First-principles data

amorphous InGaZnO4 (cooled at 270 K/ps), O atom (bonded to 1 In, 2 Ga and 1 Zn at 1.95 to 2.23 Å), defect-free, quenched sample 4 / HSE06 on r2SCAN geometries (remark: such values missed their lab check; a learned potential made the glass) / electric quadrupole coupling constant C_Q of the O-17 nucleus -1.46 MHz
In-Ga-Zn oxide (amorphous, 1:3:2 metal atomic ratio), O atom (bonded to 3 Ga; 3.68 Å from the defect) at an O vacancy holding one H (charge -1; as H on metal; the missing O was bonded to 2 Ga and 1 Zn; nearest metals Zn at 1.2 Å, Ga at 1.8 Å, Ga at 2.2 Å, Zn at 3.1 Å and Zn at 3.6 Å) / r2SCAN (remark: such values missed their lab check; a learned potential made the glass; metals trap two of the electrons, and in HSE06 such forms are almost never as stable as charge +1; includes a lasting rearrangement of the glass) / electric quadrupole coupling constant C_Q of the O-17 nucleus 5.24 MHz / EFG tensor asymmetry 0.27
amorphous In-Ga-Zn oxide (In:Ga:Zn = 1:4:1), O atom (bonded to 3 Ga and 1 Zn; 2.29 Å from the defect) at an O vacancy holding one H (charge -1; as H on metal; the missing O was bonded to 3 Ga; nearest metals Ga at 1.8 Å, Ga at 2.0 Å, Ga at 2.3 Å, In at 2.8 Å and Ga at 2.9 Å) / r2SCAN (remark: such values missed their lab check; a learned potential made the glass; metals trap two of the electrons, and in HSE06 such forms are almost never as stable as charge +1; includes a lasting rearrangement of the glass) / electric quadrupole coupling constant C_Q of the O-17 nucleus 4.25 MHz / EFG tensor asymmetry 0.42
amorphous-phase In2O3, O atom (bonded to 3 In; 3.06 Å from the defect) at an O vacancy (charge 0; the missing O was bonded to 3 In; nearest metals In at 1.7 Å, In at 2.1 Å, In at 2.3 Å, In at 3.3 Å and In at 4.0 Å) / HSE06 on r2SCAN geometries (remark: such values missed their lab check; a learned potential made the glass; the structure isn't a minimum in HSE06; it may ionize in a larger cell) / electric quadrupole coupling constant C_Q of the O-17 nucleus 5.00 MHz
In-Ga-Zn oxide (amorphous, 1:1:4 metal atomic ratio), O atom (bonded to 2 Ga and 1 Zn at 1.86 to 2.06 Å), defect-free, quenched sample 1 / r2SCAN with semicore states (remark: such values missed their lab check; a learned potential made the glass) / electric quadrupole coupling constant C_Q of the O-17 nucleus 4.36 MHz
amorphous Ga-Zn mixed oxide with a molar Ga-to-Zn ratio of 1:2, O atom (bonded to 4 Zn at 1.93 to 2.27 Å), defect-free, quenched sample 1 / HSE06 on r2SCAN geometries (remark: such values missed their lab check; a learned potential made the glass) / electric quadrupole coupling constant C_Q of the O-17 nucleus 5.24 MHz
amorphous In-Zn oxide (In:Zn = 5:1), O atom (neighbours In at 2.03 Å (which has 5 O), In at 2.03 Å (3 O), In at 2.12 Å (5 O); 2.92 Å from the defect) at an O vacancy holding one H (charge +1; as H on metal; the missing O was bonded to 1 In and 2 Zn; nearest metals In at 1.8 Å, Zn at 2.1 Å, Zn at 2.7 Å, In at 3.6 Å and In at 3.6 Å) / LAK on r2SCAN geometries (remark: such values missed their lab check; a learned potential made the glass) / electric quadrupole coupling constant C_Q of the O-17 nucleus 5.19 MHz / EFG tensor asymmetry 0.31
In-Ga-Zn oxide (amorphous, 3:1:2 metal atomic ratio), O atom (bonded to 3 In and 1 Ga at 2.02 to 2.22 Å), defect-free, quenched sample 3 / r2SCAN (remark: such values missed their lab check; a learned potential made the glass) / electric quadrupole coupling constant C_Q of the O-17 nucleus -1.63 MHz / EFG tensor asymmetry 0.76